DFT results

HfS4Sn (space group C2/m), ultrathin sheet, 2 layers
functional: PBE+D3(BJ)
ionisation energy: 6.5 eV

CsBiF6, (11-20) film, about 8 Å thick, with Br for the outermost F
functional: WC
ionisation energy: 7.4 eV

(0001) A-type yttrium(III) oxide surface (space group P-3m1), 5.8 Å film
functional: BLYP
ionisation energy: 6.0 eV

WMoS4 (space group C2/m), sheet, 1 layer
functional: PBE+D3(BJ)
ionisation energy: 5.8 eV

hafnium dioxide, thin (100)-oriented layer, about 10 Å thick
functional: GGA-PBE
ionisation energy: 7.7 eV

(10-11) corundum-type indium sesquioxide surface, 6.9 Å film
functional: GGA-PBE
ionisation energy: 7.9 eV
experiment: In2O3 (Ia-3): ionisation energy 8.15 eV

In6SSe5 (space group Cm), ultrathin sheet, 2 layers
functional: PBE+D3(BJ)
remark: doubtful
ionisation energy: 5.7 eV

(110) ordered HgSe0.5Te0.5 surface (space group Pmc21), 7.8 Å film
functional: GGA-PBEsol
ionisation energy: 5.1 eV